Simulation summary

When As substituting for Te (site 4 of 5) in W2Mo2Se3Te5 (P3m1) (6.67% As) is calculated with PBE, the computed HOMO-LUMO energy gap ΔE_HL is 0.000 eV.
We ran HSE06 on P_S (site 2 of 4) in a sheet of Sn₃S₄Se₂ (1 in 12) and found that its computed HOMO-LUMO energy gap ΔE_HL is 0.435 eV and its largest atomic spin magnetic moment is 0.206 μB.